Calculated properties

| formula | case | method | remark | activation energy for molecular desorption from the Arrhenius equation at 250 °C [eV] | log10 of the molecular desorption rate constant in s⁻¹ at 150 °C | log10 of the molecular desorption rate constant in s⁻¹ at 250 °C | log10 of the molecular desorption rate constant in s⁻¹ at 350 °C | log10 of the molecular desorption rate constant in s⁻¹ at 450 °C |
|---|---|---|---|---|---|---|---|---|
| a-SiO2 with a surface OH coverage of 4.1 per nm² | SiH2I2 adsorbed, 1.45 nm² supercell | transition-state theory on ωB97M-V//r2SCAN+rVV10 | not checked against measurements; one patch of a glass that a learned potential made; the slab has a lower form | 0.64 | 9.1 | 10.6 | 11.5 | 12.2 |